GGA-PBEsol run on GeSi4C4Sn (#82), Ga atom occupying a Ge lattice site, sublattice concentration 1/4 (remark: doubtful: the moment doesn't fit the electron count, so bands are partly filled on this k-mesh) finished: net spin magnetic moment per cell = 0.821 Bohr magnetons, highest spin moment of any atom = 0.083 Bohr magnetons
GGA-PBEsol run on Ga4Se3S2 (#12) finished: DOS near EF (about ±0.4 eV) = 0.210 states/eV per atom
GGA-PBEsol run on Cs2CdGeS4 (#82) finished: mean atomic volume = 29.7 A^3/atom
r2SCAN meta-GGA run on intermetallic PdCu8, thin (100)-oriented layer, ~12 Å thick ({110} of the parent cubic lattice) finished: workfunction = 4.46 eV